{"compound": "GeSnO2", "space_group": "No. 99", "system": "on the lattice of CdSnO2", "method": "GW (G₀W₀@PBE)", "theoretical band-gap energy [eV]": 1.97}